| Compound | Symmetry | System | Method | Result |
|---|---|---|---|---|
| Y-Ni-Au-Pb compound Y4NiAu3Pb4 | P-43m, cubic | - | r2SCAN meta-GGA | density 10.04 g/cm³; energy above competing phases -10 meV/atom; cohesive energy 4.31 eV/atom; states at Fermi level 0.28 per eV per atom |
| Rb-Mg-Bi compound RbMgBi | P4/nmm, tetragonal | (001) facet | r2SCAN meta-GGA | surface energy 0.1 J/m² |